Relaxed structures from a DFT study of Si at the coincidence interface of Ru(0001) with Ti(0001)

They can include metastable forms and reference structures, such as a clean host or a free molecule. Learned potentials proposed many of the starting structures, and made any amorphous part.

A slab (Ru96SiTi52, net moment 11 μB), relaxed in r2SCAN with the first 29 atoms held:
149
Lattice="10.8168 0 0 -5.4084 9.3676 0 0 0 32.56" pbc="T T F"
Ti 4.628 0.299 13.322
Ti 7.493 0.902 13.322
Ti -0.381 1.521 13.312
Ti 2.62 2.539 13.312
Ti 5.489 3.175 13.334
Ti 8.312 3.745 13.309
Ti 0.238 4.629 13.312
Ti 3.227 5.357 13.309
Ti 6.235 6.019 13.253
Ti -1.747 6.795 13.334
Ti 1.174 7.487 13.322
Ti 4.145 8.086 13.334
Ti -3.652 8.955 13.309
Ru 4.827 2.066 15.428
Ru 7.557 2.175 15.438
Ru 6.242 4.485 15.444
Ru -3.258 6.792 15.444
Ru -0.456 6.776 15.428
Ru 2.244 6.795 15.438
Ru 4.903 6.78 15.444
Ru -1.915 9.086 15.438
Ru 3.516 9.214 15.428
Ru 2.104 2.04 15.521
Ru -0.555 2.217 15.521
Ru 0.929 4.432 15.521
Ru 3.573 4.399 15.46
Ru -1.849 4.524 15.46
Ru -4.655 9.133 15.46
Ru 0.826 9.141 15.472
Si 5.39 3.107 4.682
Ti 2.93 0.776 6.405
Ti 8.705 2.162 6.407
Ti 4.585 6.472 6.392
Ti -0.007 0.022 6.504
Ti 0.808 2.9 6.533
Ti -1.245 5.053 6.516
Ti 1.638 5.782 6.533
Ti -3.32 7.239 6.519
Ti -0.426 7.944 6.532
Ti 2.49 8.632 6.532
Ti 5.798 1.527 6.595
Ti 3.813 3.596 6.578
Ti 6.596 4.275 6.563
Ti 6.209 6.035 8.645
Ti 4.189 8.131 8.637
Ti -3.716 8.954 8.636
Ti 4.519 0.258 8.676
Ti 7.518 0.982 8.67
Ti -0.471 1.697 8.659
Ti 2.481 2.395 8.675
Ti 8.33 3.812 8.651
Ti 0.427 4.572 8.698
Ti 3.344 5.344 8.653
Ti -1.677 6.704 8.675
Ti 1.224 7.48 8.696
Ti 5.404 3.142 8.841
Ti 2.907 0.766 11.034
Ti 8.732 2.178 11.031
Ti 3.739 3.647 11.026
Ti 6.711 4.36 11.014
Ti -1.291 5.086 11.026
Ti 1.648 5.767 11.046
Ti 4.554 6.466 11.001
Ti -3.343 7.265 11.007
Ti 5.393 9.329 11.015
Ti 5.842 1.419 11.054
Ti 0.819 2.883 11.067
Ti -0.444 7.942 11.056
Ti 2.511 8.646 11.051
Ru 2.172 0.527 17.63
Ru 4.87 0.539 17.597
Ru 7.576 0.572 17.596
Ru 10.275 0.572 17.625
Ru 0.825 2.896 17.648
Ru 3.521 2.876 17.625
Ru 6.21 2.894 17.598
Ru 8.915 2.914 17.631
Ru -0.505 5.242 17.624
Ru 2.204 5.25 17.63
Ru 4.882 5.237 17.608
Ru 7.587 5.241 17.609
Ru -1.865 7.561 17.598
Ru 0.843 7.58 17.596
Ru 3.539 7.603 17.598
Ru 6.231 7.582 17.608
Ru -0.539 2.12 19.728
Ru 2.179 2.103 19.728
Ru 4.882 2.107 19.71
Ru 7.574 2.12 19.715
Ru -1.879 4.468 19.72
Ru 0.834 4.465 19.728
Ru 3.539 4.453 19.719
Ru 6.234 4.457 19.716
Ru -3.231 6.8 19.716
Ru -0.52 6.804 19.71
Ru 2.187 6.807 19.714
Ru 4.88 6.8 19.716
Ru -4.592 9.136 19.72
Ru -1.878 9.129 19.714
Ru 0.825 9.141 19.712
Ru 3.521 9.145 19.71
Ru 2.175 0.553 21.87
Ru 4.878 0.553 21.863
Ru 7.582 0.558 21.863
Ru 10.287 0.556 21.87
Ru 0.824 2.897 21.864
Ru 3.527 2.897 21.87
Ru 6.229 2.899 21.87
Ru 8.934 2.899 21.87
Ru -0.527 5.239 21.87
Ru 2.179 5.24 21.87
Ru 4.88 5.24 21.87
Ru 7.583 5.239 21.87
Ru -1.881 7.578 21.87
Ru 0.826 7.581 21.863
Ru 3.53 7.583 21.87
Ru 6.233 7.58 21.871
Ru -0.53 2.116 24.012
Ru 2.175 2.115 24.012
Ru 4.88 2.114 24.008
Ru 7.582 2.116 24.01
Ru -1.88 4.459 24.013
Ru 0.824 4.458 24.012
Ru 3.528 4.456 24.013
Ru 6.232 4.458 24.013
Ru -3.233 6.8 24.014
Ru -0.528 6.801 24.008
Ru 2.176 6.8 24.01
Ru 4.879 6.799 24.014
Ru -4.587 9.142 24.013
Ru -1.88 9.141 24.01
Ru 0.823 9.142 24.009
Ru 3.526 9.142 24.008
Ru 2.175 0.555 26.055
Ru 4.882 0.555 26.055
Ru 7.583 0.554 26.055
Ru 10.287 0.555 26.056
Ru 0.824 2.897 26.054
Ru 3.528 2.896 26.056
Ru 6.234 2.896 26.056
Ru 8.937 2.898 26.056
Ru -0.527 5.24 26.056
Ru 2.176 5.238 26.055
Ru 4.881 5.238 26.056
Ru 7.585 5.24 26.056
Ru -1.88 7.583 26.056
Ru 0.823 7.583 26.055
Ru 3.526 7.58 26.056
Ru 6.231 7.581 26.056
